Calculated properties

| Compound | Symmetry | Case | Method | Remark | Result | measured |
|---|---|---|---|---|---|---|
| ordered LaZn₂In₀.₅Ga₁.₅ | P4̄m2 | neutral V_{Zn} center (site 1 of 3), 30 atoms per supercell | r2SCAN | - | D(E) averaged from about 0.4 eV below to about 0.4 eV above E_F 0.333 states/eV per atom | - |
| MgCr₅Se₈ | I4̄m2 | chromium-site vanadium (4-fold site), 1/10 substitution | LDA | doubtful: it includes the strain energy of another functional's geometry | substitution energy E_sub -0.46 eV | - |
| Hf₂Pd₉Bi | P4/mmm | neutral V_{Pd} center (site 3 of 4), vs. pure elements, 24 atoms/cell | PET-OMAD-S (machine-learned potential) | - | ΔE_f 2.30 eV | - |
| NbFeIrNi | Pmmm | - | BEEF-vdW | - | D(E) averaged from about 0.4 eV below to about 0.4 eV above E_F 0.618 states/eV per atom; spin polarisation in the vicinity of the Fermi level -45.52 %; maximum local spin moment 1.947 Bohr magnetons | - |
| Cu₂CdGeSSe₃ | Cm | - | HSE06 | - | shortest nearest-neighbor distance 2.261 Å | - |
| TlBi₂Cl₇ | P1̄ | neutral V_{Tl} center, 40 atoms per supercell | LDA | - | M_tot per cell 1 Bohr magnetons; maximum local spin moment 0.333 Bohr magnetons | - |
| RhGeTe | Pbca | (100)-oriented surface, 9.5 Å thick | HISS | - | electron affinity (EA) 4.75 eV | - |
| Ca2FeO3Br | P4/nmm | - | PBEsol+DMFT | not the ground state | largest paramagnetic-state d-shell local moment at long times 4.612 Bohr magnetons; instantaneous d-shell moment (maximum over sites) 4.647 Bohr magnetons | - |
| ZnIn2Se4 | - | sheet | HSE06 | doubtful | ionization potential (IP) 6.85 eV | - |
| ordered InP₀.₅As₀.₅ | P3m1 | neutral V_{In} center, vs. pure elements, 36 atoms/cell | WC | doubtful: it includes the strain energy of another functional's geometry | ΔE_f 1.47 eV | - |
| Hf₃SSe₃Te₂ | P3m1 | Sb_{S} center, 1/4 substitution | r2SCAN+D3(BJ) | - | unit cell dimension a 3.807 Å; unit-cell edge length c 19.05 Å; average bond length at the dopant site (3 nearest neighbors) 2.875 Å; ΔV_atom/V_atom 0.209 % | - |
| NiSe₂ | I4₁/amd | - | r2SCAN | - | D(E) averaged from about 0.4 eV below to about 0.4 eV above E_F 0.431 states/eV per atom | - |
| Zr₅Ti₂N₇ | I4/mmm | Nb_{Ti} center, doped with 10% niobium | HSEsol | - | D(E) averaged from about 0.4 eV below to about 0.4 eV above E_F 0.309 states/eV per atom | - |
| Ta2ReMn | Pmma | - | HSE06 | - | bulk elastic modulus 277 GPa | - |
| ZrTiAs | I4/mmm | (100)-oriented surface, 5.6 Å thick | r2SCAN | - | E_vac − E_F 3.73 eV | - |
| WTi₂O₆ | P3̄1m | (101̄0)-oriented surface, 17.2 Å thick | r2SCAN | - | surface formation energy 1.49 J m-2 | - |
| Ag₄Al | C2/m | Pd_{Ag} center, 1/24 substitution | SevenNet-0 (machine-learned potential) | - | substitution energy E_sub -0.84 eV | - |
| TaNiGa | P6̄2m | (101̄0)-oriented surface, 21.7 Å thick | BEEF-vdW | doubtful: it includes the strain energy of another functional's geometry | surface formation energy 2.50 J m-2 | - |
| Zr₂PdAl₃ | R3̄m | Ti_{Zr} center, 1/8 substitution | HSE06 | - | substitution energy E_sub 0.56 eV | - |
| Ti₂As | I4/mmm | (001)-oriented surface, 21.1 Å thick | optB88-vdW | - | D(E) averaged from about 0.2 eV below to about 0.2 eV above E_F 0.928 states/eV per atom | - |
| Be₃HgTe₄ | P4̄3m | - | HSE06 | - | unit cell dimension a 5.873 Å; theoretical density 6.051 g cm⁻³; mean nearest-neighbour (NN) spacing 2.516 Å; average distance between Te and its 4 nearest neighbours 2.548 Å | - |
| GaP | R3̄m | (0001)-oriented surface, 12.7 Å thick | r2SCAN | - | surface formation energy 1.69 J m-2 | GaP (zinc-blende, F-43m): surface energy = 1.9 J/m² ((110) face) |
| Ca₂Au₃Bi | P6/mmm | Mg_{Ca} center (next to 8 Au, 4 Bi and 2 Ca), doped with 8.33% magnesium | r2SCAN | doubtful: the k-mesh, or the interpolation on it, may be too coarse | unit cell dimension a 9.651 Å; unit-cell edge length c 3.564 Å; ΔV_atom/V_atom -1.043 % | - |
| LiSnS₂ | R3̄m | (101̄0)-oriented surface, 5.4 Å thick | TASK | - | D(E) averaged from about 0.2 eV below to about 0.2 eV above E_F 0.104 states/eV per atom | - |